First-principles data

rev-vdW-DF2 predicts that adsorbed NH3 on the rhodium (111) surface already bearing 1.9 methylcyclopentadienyl groups per square nanometer (cell cross-section 1.57 nm^2) has a net Bader charge on the adsorbate of 0.15 e, a work function change on adsorption of -0.27 eV and a highest harmonic wavenumber of the adsorbate of 3430 cm-1.
rev-vdW-DF2 gives C2H5 adsorbed on N(CH3)2-precovered Mo(110) with 4.5 N(CH3)2 per nm² (cell cross-section 1.12 nm^2) (remark: the layer rearranges into a higher form than its reference, and a lower one may exist) a net Bader charge on the adsorbate of -0.52 e, a work function change on adsorption of -0.14 eV and a highest harmonic wavenumber of the adsorbate of 2999 cm-1.